Computed values

DFT (LDA) predicts that wurtzite AlN with O on 6.25% of the anion sites and compensating vacancies on 2.08% of the cation sites ((0001) film at -2% biaxial strain, Al47N45O3 cell, single domain) (remark: the same calculation in r2SCAN+rVV10 missed its lab check) has a d33,eff of a clamped film along the film normal of 3.07 pm/V.
r2SCAN-D4//ωB97X-D3(BJ) gives gaseous tBuSH (name: tert-butanethiol) an adiabatic ionization potential of 8.71 eV.
CCSD(T)//PBE0-D3(BJ) gives the gas-phase reaction [LiEt]2 → 2 LiEt a Δ_dissH(298 K) of 193.2 kJ/mol.
DFT (r2SCAN) predicts that Si on Hf's site in a stack of monoclinic HfO2(010) between TiN(001) electrodes with 7.5 more O per nm² (3.4 Å from the electrode's outer plane at interface 1, in the monoclinic HfO2, at a site bonded to 7 O, 9.4×10¹³ per cm²) (remark: one site in one model; the defect moves or rebonds away from this site; includes a wider rearrangement of the stack; another form of the defect shifts it differently; only its sign was checked against measurements) has an electron barrier shift (positive for an increase in effective work function) of -0.14 eV.
rev-vdW-DF2 gives an ordered monolayer of the alcohol C18H38O (R-OH → RO* + H*, R = octadecyl, H* on a surface anion) on clean TiO₂ anatase (101) (grafting density 5.17 molecules/nm², 2 per simulation cell) (remark: not checked against measurements; protons moved, so the layer isn't quite the equation's product) a reaction energy per molecule relative to the uncoated surface and gas-phase molecules (negative = favorable) of -2.43 eV and an energy change per unit area on reaction of the gas with the uncoated surface (negative if energy is released) of -12.5 eV/nm².
HSE06 + Boltzmann transport with a constant mean free path gives Ca₂GePd₃ (R3̄m, no. 166) (cell and coordinates from the r²SCAN meta-GGA) (remark: the same calculation in r2SCAN missed its lab check; a component's sign depends on the scattering that is assumed) an ordinary Hall coefficient R0 at 295 K in a weak field parallel to a (negative for electron-like carriers) of -1.61 ×10⁻¹⁰ m³/C, a low-field ordinary Hall coefficient RH at 295 K for B ∥ c of 1.72 ×10⁻¹⁰ m³/C and an ordinary RH at 295 K (low-field limit, directional average, negative if electron-like) of -0.500 ×10⁻¹⁰ m³/C.
harmonic transition-state theory on RPBE//rev-vdW-DF2 gives CH₂C(C)CH* dissociation into CH₂CCH* and C* on Ru(101̄1) a log10 of the forward rate coefficient in s⁻¹ at 200 °C of 1.5, a log10 of the forward rate coefficient in s⁻¹ at 300 °C of 3.6, a log10 of the forward rate coefficient in s⁻¹ at 400 °C of 5.1 and a log10 of the reverse reaction rate per site in s⁻¹ at unit coverages and 300 °C of -3.0.
r2SCAN+rVV10+SOC predicts that Sb_B–V_N complex in free-standing monolayer h-BN (remark: the conduction band edge is a weakly bound state; such values missed their lab check) has a (0/1+) donor level below the conduction band of 4.14 eV and a (1-/0) acceptor level below the conduction band of 2.00 eV.
r2SCAN+rVV10 predicts that EtCOOH adsorbed on dried amorphous SiO2, with strained, exposed Si and 1.4 free OH per nm² (adsorbed as the whole molecule, 0.69 per square nanometre) (remark: one small patch, and a learned potential made the glass; the surface is metastable, as it has a lower form; at best metastable, as a reacted form is lower in r2SCAN+rVV10) has a substrate deformation energy E_def,sub of 1.38 eV, an adsorbate deformation energy of 0.67 eV, an interaction energy (E_int) of the distorted fragments, adsorbate and surface of -3.71 eV and a non-local van der Waals contribution to the adsorption energy of -0.29 eV.
DFT (r2SCAN) gives regular Ga-O bond near the a-HfO₂/a-InGa₃Zn₂O₈ interface (2.2 Å into the amorphous InGa3Zn2O8 from interface 1, total charge 0, reaction: Ga-O + NH3 → Ga-NH2 + H-O) (remark: one path at one site in one model; the products have a lower arrangement; not checked against measurements) an energy of the final state relative to the initial state of 1.02 eV.
DFT (r2SCAN) gives a F interstitial (Fᵢ) in tantalum disilicide (TaSi₂) (P6₂22, no. 180) (most favorable position, F surrounded by 1 Si and 2 Ta atoms, supplied by HF decomposition with H₂ evolution) (remark: not checked against measurements) a heat of solution without zero-point correction of 3.73 eV and a solution energy E_sol including zero-point energy of 3.70 eV.
HSE06-D3(BJ)//r2SCAN+rVV10 gives the reaction Zn* + 2 F* + CH4(g) → Zn vacancy + ZnF(CH3)(g) + HF(g) at a top Zn atom (originally bonded to 5 F) on ZnF2(110) (1.65 nm² cell) (remark: r2SCAN+rVV10 missed its lab check on which materials etch) a total reaction energy per atom removed of 4.14 eV.
r2SCAN + T-matrix gives substitutional I (I_Si) in diamond cubic elemental silicon (charge state +1) (remark: not checked against measurements; rough, as its electronic state depends on the k-points) a phonon-scattering resonance frequency f_res of 2.1 THz.
DFT (r2SCAN) gives Zn-doped Ir Σ5 (210)[001] symmetric tilt grain boundary (fcc) (one segregated atom for every 0.83 nm² of boundary) (remark: this method missed its lab check) an E_seg at the most favorable segregation site, relative to a substitutional site in bulk Ir (negative if bound) of -0.37 eV.
r2SCAN+rVV10 gives polar orthorhombic (Pca21) Hf₀.₅Zr₀.₅O₂ with Si on 6.25% of the cation sites (fully relaxed, single Hf₁₅Zr₁₅Si₂O₆₄ SQS) a mean static k value at fixed strain of 25.0, an εa at fixed strain (static, long axis) of 18.9, an ε22(0), electronic plus ionic, at fixed strain of 27.3 and a static dielectric constant along the polar c axis at fixed strain of 28.9.
LDA on r2SCAN+rVV10 geometries predicts that an unsupported 8-cation-layer HfO₂ (011) slab cleaved from the monoclinic P21/c phase (4 H₂O(ads) per side per cell, cell area 37 Å²) (remark: not checked against measurements) has a relative energy (references: bulk monoclinic P21/c and free H₂O, 0 K) of -298.4 meV per cation.
B3LYP-D4/C-PCM predicts that the third intermediate in the aqueous cleavage of the Si-N bond of SiF3-N(SiH3)2 (a cluster model of silicon nitride) by water (helped by H2SO4) (3 further explicit waters, etchant at 1 mol/L, its parts already together, associative path; at this point: adduct) has a Si–N distance to the leaving group of 1.943 Å.
B2GP-PLYP-D3(BJ)//ωB97X-D3(BJ) predicts that the gas-phase dissociative ionization e⁻ + SiH2(NEt2)2 → SiH(NEt2)2⁺ + H + 2 e⁻ (remark: not checked against measurements) has a minimum energy thermochemically required for the reaction at 0 K of 8.95 eV.
PBE0-D3(BJ)//ωB97X-D3(BJ) gives gaseous MoCp(CO)3 (name: tricarbonyl(cyclopentadienyl)molybdenum) a VIE of 7.77 eV and an adiabatic ionization potential of 7.36 eV.
LAK on r2SCAN geometries predicts that an O atom (bonded to 2 In and 1 Zn; 3.20 Å from the defect) at interstitial H (charge +1; as a hydroxyl; nearest metals In at 2.5 Å, In at 2.7 Å, In at 2.7 Å, Ga at 2.7 Å and Ga at 2.8 Å) in amorphous InGaZnO4 (remark: such values missed their lab check; a learned potential made the glass) has a ¹⁷O quadrupole coupling constant (C_Q) of 5.61 MHz.
detailed balance with unit sticking on rev-vdW-DF2 gives SiHI3 adsorbed on Si-terminated C54-TiSi2(111) (remark: this method missed its lab check on binding energies; some starts fell apart, so it may be short-lived) a lg(k_des/s⁻¹) at T = 200 °C of 10.8, a lg(k_des/s⁻¹) at T = 300 °C of 11.8 and a lg(k_des/s⁻¹) at T = 400 °C of 12.5.
hybrid DFT (HSE06) gives V_O in a-In-Ga-Zn-O (In:Ga:Zn = 1:1:4) (Fermi level at the conduction band edge, relative to ½O₂) (remark: a learned potential made the glass; not checked against measurements) a σ(E_f,min + Em,LR) over samples, q = +2 of 0.17 eV.
ωB97X-D3(BJ) predicts that the gas-phase reaction Mo(cyclo[CH2CHCHCHCHCHCH])(CO)2 + SiH3OH → MoH(cyclo[CH2CHCHCHCHCHCH])(OSiH3)(CO)2 (second reactant: a molecular model of a lone silanol, in its smallest model; surface modeled: silica) has a Hirshfeld atomic charge on molybdenum in reactant 1 of 0.37 e, a length of the reacting H–O bond in the second reactant of 0.96 Å and a MBO(H–O) for the reacting bond in the second reactant of 0.94.
transition-state theory on optB88-vdW//r2SCAN+rVV10 predicts that the reaction O-H* + MoO2Cl2 → O-MoOCl2(OH)* on amorphous MoO₃, OH coverage 4.1 nm⁻² (native MoOx model) (in-plane cell area 1.46 nm², pressure of the gas 10 Pa) (remark: r2SCAN+rVV10 missed its lab check on sticking probabilities; an approximate top, which may be no true saddle; one patch of a glass that a learned potential made; the product can fall back, so it assumes a further step that takes 1 s; with estimated vibrations) has a log₁₀ of the net reaction rate per surface site (s⁻¹) at 150 °C, side reactions ignored of -10.3, a log₁₀ of the net reaction rate per surface site (s⁻¹) at 250 °C, side reactions ignored of -11.0, a log₁₀ of the net reaction rate per surface site (s⁻¹) at 350 °C, side reactions ignored of -11.4 and a log₁₀ of the net reaction rate per surface site (s⁻¹) at 450 °C, side reactions ignored of -11.6.
rev-vdW-DF2 gives the splitting of surface-bound AlH(N(CH₃)₃) into surface-bound AlH and N(CH₃)₃ fragments on the Al-terminated (110) face of Al₃Ta a length of the breaking Al-N bond in the transition state of 3.13 Å, an abs(ν_imag) at the TS, rigid slab of 54 cm-1 and a ZPE correction to the forward barrier of -0.05 eV.
HISS predicts that a Hg substitutional on Al (Hg_Al) in wurtzite aluminium nitride (total magnetization (μB): 2 for q = +1, 1 for q = 0) (remark: from an extrapolated curve; such barriers missed their lab check, and real ones can be far lower) has a classical barrier to hole trapping by the defect in charge state 0, from configuration-coordinate curves of 0.07 eV.
ωB97X-D3(BJ) predicts that gaseous RuH(CO)⁺ (triplet, cation of: carbonylhydridoruthenium) has a r(Ru-H) of 1.553 Å, a r(Ru-C) of 1.884 Å and a ∠C–Ru–H of 78 °.
hybrid DFT (HSE06) predicts that interstitial O₂ in amorphous Ga-Zn-O (Ga:Zn = 1:2) (void-adjacent site where it sits as triplet O₂ in charge state 0, neither O bonded to a metal) (remark: a learned potential made the glass; not checked against measurements, and a related check on crystals missed; one site in one model; includes a lasting rearrangement of the glass) has an effective electron–electron correlation energy U of -0.27 eV.
r2SCAN+rVV10 gives zinc blende AlN with Gd on 25% of the cation sites (stress-free, one quasi-random Al36Gd12N48 cell) a volume per cation of 24.26 Å^3.
PBEsol (partly with r2SCAN force constants) + T-matrix and Boltzmann transport predicts that a B interstitial (Bᵢ) in β-trisilicon tetranitride (+1 charge state, 1 × 10²⁰ defects per cm³, excluding phonon scattering by free carriers) (remark: the same calculation in r2SCAN missed its lab check on dopants that give free carriers; the defect's scattering is probably a little low; this method makes the pure crystal's conductivity far too high) has an average rate of phonon scattering by defects at 2 THz of 1.2 ns⁻¹, an average rate of phonon scattering by defects at 3 THz of 15 ns⁻¹, an average rate of phonon scattering by defects at 4 THz of 71 ns⁻¹, an average rate of phonon scattering by defects at 6 THz of 75 ns⁻¹, an average rate of phonon scattering by defects at 8 THz of 120 ns⁻¹ and an average rate of phonon scattering by defects at 12 THz of 120 ns⁻¹.
r2SCAN-D4//ωB97X-D3(BJ) gives the gas-phase dissociative electron attachment e⁻ + BH2(NHtBu) → BH2⁻ + NHtBu (remark: not checked against measurements; a ground state's spin is unsure) a minimum energy thermochemically required for the reaction at 0 K of 5.05 eV.
hybrid DFT (HSE06) gives an O atom (bonded to 1 Si at 1.60 Å and 1 Al at 1.77 Å with an angle of 131°; 0.5 Å into the amorphous Al2O3 from the interface) in a stack of amorphous Al2O3 on amorphous SiO2 (remark: one small model of the interface) a ground-state IAO charge of O of -0.93 e.